DFT results

According to DFT (LDA), the In3P2As (11-20) surface (space group P3m1) (8.3 Å film) has a surface energy per unit area of 0.71 J/m^2.
At the DFT-PBEsol level, the ordered In0.25Al0.75N (010) surface (space group Cm) (8.0 Å film) shows a surface energy per unit area of 1.96 J/m^2.
In the lab, NaCl (Fm-3m) shows a surface energy of 0.3 J/m² (in air, splitting). At the LAK level, the (110) surface of rock-salt NaCl (space group Fm-3m) (15.8 Å film) (remark: doubtful: it includes the strain energy of another functional's geometry) shows a surface energy per unit area of 0.45 J/m^2.
According to DFT (LDA), the zinc-blende HgTe (110) surface (4.7 Å film) (remark: doubtful: it includes the strain energy of another functional's geometry) has a surface energy per unit area of 0.21 J/m^2.
According to RPBE+D3, the wurtzite CdTe (10-10) surface (11.9 Å film) (remark: doubtful: it includes the strain energy of another functional's geometry) has a surface energy per unit area of 0.25 J/m^2.
According to DFT-PBE, the (001) surface of B20 CoGe (space group P213) (9.3 Å film) (remark: doubtful) has a surface energy per unit area of 1.26 J/m^2.
As measured, Nb (Im-3m) has a mean surface energy of 2.1 J/m² (high temperature, near melting point). At the rev-vdW-DF2 level, the Nb (001) surface (space group Im-3m) (16.5 Å film) (remark: doubtful: it includes the strain energy of another functional's geometry) shows a surface energy per unit area of 2.60 J/m^2.
According to DFT-r2SCAN, the Sn2SiC (11-20) surface (space group R3m) (5.8 Å film) has a surface energy per unit area of 0.78 J/m^2.
According to DFT-PBE, the (001) surface of Ti2NbN3 (space group I4/mmm) (19.4 Å film) has a surface energy per unit area of 1.30 J/m^2.
According to DFT-r2SCAN, the Ni2InBi (100) surface (space group Pmn2_1) (6.0 Å film) (remark: doubtful: it includes the strain energy of another functional's geometry) has a surface energy per unit area of 0.95 J/m^2.
At the PET-MAD-S 1.6 (machine-learned potential) level, the MgPbSeTe (11-20) surface (space group R3m) (6.4 Å film) shows a surface energy per unit area of 0.50 J/m^2.
At the DFT-PBEsol level, the MgTaNbO6 (100) surface (space group P-42_1m) (4.7 Å film) shows a surface energy per unit area of 1.02 J/m^2.